{"formula": "orthorhombic Ni13Pt3", "sg": "Amm2", "xc": "r²SCAN", "N(E_F) including spin-orbit coupling [per eV per atom]": 1.25, "cohesive energy with SOC [eV per atom]": 4.72}